We ran TASK on a-HfO$_{2}$/a-InGaZn$_{4}$O$_{7}$ interface with a nearby oxygen vacancy (1.8 Å deep in a-InGaZn$_{4}$O$_{7}$, measured from interface 1) (remark: one site in one model; one charge is only metastable; the glass itself may hold the carrier; a lower structure may be missing; the same calculation in HSE06 missed its lab check) and found that its ε(+2/0) − E$_{VBM}$, a-InGaZn$_{4}$O$_{7}$ is 2.43 eV.
When interstitial O near the interface of amorphous Al2O3 on amorphous InGaZn4O7 (6.4 Å into the amorphous InGaZn4O7 from interface 2, bonded to 3 In at charge 0, bonded to 3 In at charge -2) is calculated with TASK (remark: one site in one model; the glass itself may hold the carrier; includes a wider rearrangement of the stack; the defect moves or rebonds away from this site; not converged with the cell's size; its depth differs with its charge; the same calculation in HSE06 missed its lab check), the ε(0/-2) − E$_{VBM}$, a-InGaZn$_{4}$O$_{7}$ is 0.82 eV.